Computed values

1. ordered MgS0.5Te0.5 (R3m), neutral V_Mg (next to 1 S and 3 Te), 64-atom cell, from the pure elements: MS0 (remark: doubtful: it includes the strain energy of another functional's geometry) E_f 3.71 eV
2. Yb2CdS4 (I41/amd), neutral S vacancy, 28-atom cell, from the pure elements: rev-vdW-DF2 (remark: doubtful: it includes the strain energy of another functional's geometry) E_f 5.34 eV
3. CsRb4F5 (C2/m), neutral Cs-on-Rb antisite (site 2 of 2), 30-atom cell, from the pure elements: HSE06 E_f 0.09 eV
4. ordered In0.8Ga0.2As0.2Sb0.8 (R3m), neutral As_i, 30-atom cell, from the pure elements: PBEsol E_f 1.87 eV
5. LaIrSbO6 (P312), neutral V_O, 27-atom cell, from the pure elements: r2SCAN E_f 3.32 eV
6. NaBaGaF6 (P312), neutral Ga_i, 27-atom cell, from the pure elements: PBEsol E_f 2.60 eV
7. CuCoCr4S8 (F-43m), neutral Cu_i, 28-atom cell, from the pure elements: rMS-RPBEl (remark: doubtful: it includes the strain energy of another functional's geometry) E_f 0.81 eV
8. AlB2P2As (P21), neutral B vacancy (next to 4 P), 48-atom cell, from the pure elements: BEEF-vdW (remark: doubtful: it includes the strain energy of another functional's geometry) E_f 2.01 eV
9. Ta3NbV2C6 (P3m1), neutral C vacancy (site 4 of 6), 48-atom cell, from the pure elements: r2SCAN (remark: doubtful) E_f 0.36 eV
10. BaTiAs2O8 (P-3), neutral Ti-on-As antisite, 36-atom cell, from the pure elements: r²SCAN+D3(BJ) (remark: doubtful: the cell isn't fully relaxed) E_f -2.72 eV
11. ordered KTa0.5Nb0.5O3 (Cm), neutral V_K (site 1 of 2), 30-atom cell, from the pure elements: r2SCAN E_f 5.01 eV
12. Ca2HfPt4Ga3 (P-4m2), neutral V_Pt (site 1 of 3), 30-atom cell, from the pure elements: PET-OMat-S (machine-learned potential) E_f 1.81 eV
13. La2Pd3NiGa2 (P3m1), neutral Pd_i, 32-atom cell, from the pure elements: r²SCAN+rVV10 (remark: doubtful: a label or description may not fit the structure that was computed) E_f -0.41 eV
14. Cd2HgZn3S6 (P3m1), neutral Hg_Zn (site 2 of 3), 36-atom cell, from the pure elements: HSE06 (remark: doubtful: it includes the strain energy of another functional's geometry) E_f 1.40 eV
15. SrBPO5 (P3121), neutral O vacancy (next to 1 B and 1 P), 24-atom cell, from the pure elements: MACE-MPA-0 (machine-learned potential) E_f 5.37 eV
16. ordered In0.6Al0.4As0.2Sb0.8 (C2), neutral V_In (next to 4 Sb), 30-atom cell, from the pure elements: PET-OMAD-S (machine-learned potential) E_f 2.16 eV
17. PdGeS (Pca21), neutral V_S, 24-atom cell, from the pure elements: r²SCAN+SOC (remark: doubtful: it includes the strain energy of another functional's geometry) E_f 2.35 eV
18. Ca4RhPd3 (P4/mmm), neutral V_Pd (site 2 of 3), 32-atom cell, from the pure elements: PBEsol E_f 0.97 eV
19. Cd5Zn3SSe7 (R3m), neutral Zn vacancy (site 3 of 3), 48-atom cell, from the pure elements: LDA (remark: doubtful: it includes the strain energy of another functional's geometry) E_f 3.52 eV
20. Hf3GaN (Cmcm), neutral H_i, 30-atom cell, from the pure elements: PBEsol E_f -0.68 eV
21. Rb2SeF4Br2 (I4/mmm), neutral V_Se, 36-atom cell, from the pure elements: SevenNet-l3i5 (machine-learned potential) E_f 2.86 eV
22. Ir3PtAl4 (P4/mmm), neutral Pt vacancy, 32-atom cell, from the pure elements: PBEsol E_f 1.79 eV
23. HfNb2TiO8 (Pm), neutral Nb vacancy (site 1 of 2), 24-atom cell, from the pure elements: SOGGA (remark: doubtful: it includes the strain energy of another functional's geometry) E_f 6.37 eV
24. La5Co2Ge (Fmmm), neutral V_La (14-fold site), 32-atom cell, from the pure elements: LDA (remark: doubtful: it includes the strain energy of another functional's geometry) E_f 1.12 eV